DFT results

Q: What does r²SCAN give for Pt6CuSn in Fm-3m?
A: The real permittivity ε′ at 633 nm is -5.6 and the imaginary part of the dielectric constant at a wavelength of 633 nm is 33.